First-principles data

LaTi$_2$Si$_4$ (I4/mmm, #139), keeping the LaTi$_2$Ga$_4$ lattice / DFT-r2SCAN / DOS near E$_F$ (about ±0.2 eV) 0.458 states/eV per atom
Heusler ZrNi$_2$Al / LAK / DOS near E$_F$ (about ±0.2 eV) 0.797 states/eV per atom / average v$_F$ 3.329 10⁵ m/s
Nb$_4$CN$_3$ (P2/m, #10) / DFT-r2SCAN / unit-cell edge length a 5.195 Å / length of lattice vector b 3.004 Å / cell length c 5.520 Å / ρ 8.206 g cm⁻³ / avg. NN distance r$_{NN}$ 2.207 Å / cell angle beta (conventional cell) 90.02 deg
aluminium niobate (P2$_1$2$_1$2, #18) / DFT-PBEsol / mean atomic volume 10.1 Å³ per atom
SrAgZnGa (R3m, #160) / DFT-PBEsol / lowest ω$_{opt}$(Γ) (< 0 if imaginary) 51.77 1/cm
GdRhH6 (R-3m) / DFT-PBEsol / ρ 6.882 g cm⁻³ / avg. NN distance r$_{NN}$ 1.740 Å / unit-cell edge length a 4.427 Å / cell length c 11.35 Å / average nearest-neighbor distance at the 12-coordinate Gd site 2.428 Å
KBeAs (P$\bar{6}$m2, #187) / DFT-PBEsol / elastic modulus C$_{13}$ 6.94 GPa / elastic modulus C$_{33}$ 66.98 GPa / elastic modulus C$_{44}$ 18.29 GPa / isotropic Poisson ratio (VRH) 0.199 / longitudinal sound velocity v$_l$ (polycrystalline) 5.239 km s⁻¹ / polycrystalline transverse sound velocity 3.212 km s⁻¹
Lu$_2$In (P6$_3$/mmc, #194) / DFT-HSE06 (remark: without LO-TO splitting) / highest phonon wavenumber at q = 0 (without LO–TO splitting) 141 1/cm
ordered Sn$_{0.1}$Si$_{0.3}$Ge$_{0.6}$ (Cm, #8), applied [010]–[100] shear of +2.25% / GFN1-xTB (tight binding) / lowest ω$_{opt}$(Γ) (< 0 if imaginary) 38.45 1/cm
PbSnSTe (C2/m) / SevenNet-l3i5 (machine-learned potential) (remark: without LO-TO splitting) / highest phonon wavenumber at q = 0 (without LO–TO splitting) 162 1/cm
PtN2 (Pa-3) / TASK / calculated minimum direct energy gap 1.807 eV
ScIrFeGa (F$\bar{4}$3m, #216) / DFT-r2SCAN (remark: doubtful: the run may have ended in a false, metastable or unconverged electronic or spin state; without LO-TO splitting) / highest phonon wavenumber at q = 0 (without LO–TO splitting) 269 1/cm